Computed values

r2SCAN gives a (100)-oriented Mg6AuZn surface in I4/mmm, tetragonal (film thickness 6.8 Å) an average nearest-neighbor distance ⟨dNN⟩ of 2.847 Å, a film thickness (nucleus to nucleus) of 4.816 Å and a closest atom–atom distance of 2.691 Å.
r2SCAN predicts that a (11-20)-oriented Mn2IrN surface in P-6m2, hexagonal (film thickness 9.2 Å) (remark: doubtful: the cells may be in different spin or electronic states, so their differences needn't come from the stated change) has a density of states within about 0.2 eV of the Fermi energy of 0.607 states/eV per atom and a spin polarisation in the vicinity of the Fermi level of 43.52 %.